First-principles data

Task: estimate the DFT-r2SCAN result for BaYPd4In2 (P-6m2).
Answer: bulk modulus 70 GPa

Q: What does r2SCAN+U give for ScInMo2O8 (P-3m1)?
A: The electron effective mass in the ab plane is 1.0 mₑ and the effective mass of electrons along the crystallographic c axis is 22 mₑ.